DFT results

## transition state for the gas-phase protolysis reaction TiI4 + CH3CH2OH → Ti(CH3CH2O)I3 + HI, singlet path
ωB97X-D3(BJ) results
magnitude of the imaginary frequency: 943 cm-1
total Hirshfeld charge on the first reactant's atoms: -0.08 e

## amorphous 1:2:1 indium-gallium-zinc oxide, O atom (bonded to 1 In and 2 Ga; 3.04 Å from the defect) at interstitial H (charge -1; as H on metal; nearest metals Ga at 1.7 Å, In at 2.1 Å, Zn at 3.5 Å, Ga at 3.6 Å and Ga at 3.8 Å)
r2SCAN meta-GGA results
remark: not checked against measurements; a learned potential made the glass; usually not the lowest form at this charge; includes a lasting rearrangement of the glass; without the cell's charged background, about 0.2 eV higher per unit of positive charge; with the core hole its sign may differ
initial-state O 1s binding-energy shift (relative to its element's mean in the defect-free film): 0.26 eV
initial-state O 1s binding-energy shift (relative to the same atom without the defect): 0.04 eV

## Pb2ZrTiO6 [R3m], Bi dopant on a Zr site (Bi_Zr)
HSE06 hybrid DFT results
remark: this charge state isn't settled
distance from the Bi atom to its nearest neighbour, O (charge +1): 2.03 Å
displacement of the Bi atom from the lattice site (charge +1): 0.11 Å
distance from the Bi atom to its nearest neighbour, O (charge -1): 2.19 Å
displacement of the Bi atom from the lattice site (charge -1): 0.07 Å

## Zn substituting for Ni at the (011) twin boundary in MnP-type NiSi, 3.01 solute atoms per nm²
r2SCAN meta-GGA results
shortest Zn-Si distance: 2.46 Å
shortest Zn-Ni distance: 2.53 Å
Bader charge of the Zn solute: 0.22 e
expansion normal to the boundary, relative to the clean one: 0.19 Å

## rutile (TiO2), Re dopant on a Ti site (Re_Ti), net spin 2 μB at charge +1 and 3 μB at charge 0, in a metastable form at charge +1
HSE06 hybrid DFT results
remark: depends on the cell's size; the host also self-traps holes; such energies were too low in their lab check
vertical emission energy if radiative (hole capture at charge 0): 1.48 eV
vertical photoionization energy (hole release from charge +1): 3.14 eV

## one magnesium atom adsorbed on a 1T-phase HfS2 monolayer
r²SCAN+rVV10 results
remark: may depend on the cell and k-mesh
distance to the nearest S atom (at the easiest hop's saddle): 2.49 Å
height above the clean surface's outermost atom (at the easiest hop's saddle): 1.68 Å
Bader charge (at the easiest hop's saddle): 1.08 e
magnitude of its Hirshfeld spin moment (at the easiest hop's saddle): 0.69 μB

## the transition state of the gas-phase protolysis InF3 + PH3 → In(PH2)F2 + HF, singlet path
ωB97X-D3(BJ) results
H-F distance (forming bond): 1.27 Å
H-F Mayer bond order (forming bond): 0.33

## clean (0001) surface of β-Si3N4, surface N atom (bonded to 2 Si, and to C of the adsorbate; 0.3 Å below the adsorbate-free surface's top heavy atom) beside reacted CHF3 (split into CHF (on N) and 2 × F (on Si)), coverage 0.67 per nm²
PBEsol ΔSCF on r²SCAN+rVV10 geometries results
remark: its lab check passed, but had no case like this; the surface is metastable, as it has a lower form; other products may be lower; less sure, as electrons probably drifted into a level that the hole pulls down
core-level N 1s binding energy (from the vacuum level of the adsorbate-free surface, calibrated to one measured line): 405.27 eV
core-level N 1s binding-energy shift (relative to the substrate's own line): 2.46 eV